DFT results

crystal & space group & method & result \\
\hline
CaLaIn & P63/mmc & DFT-r2SCAN & single-crystal elastic constant C11 79.1 GPa; single-crystal elastic constant C12 36.1 GPa; single-crystal elastic constant C13 11.2 GPa; single-crystal elastic constant C33 86.3 GPa; single-crystal elastic constant C44 26.4 GPa \\
C11H10F2O2 & #2 & r2SCAN+rVV10 & single-crystal elastic constant C45 -0.3 GPa; single-crystal elastic constant C46 0.8 GPa; single-crystal elastic constant C56 -4.3 GPa \\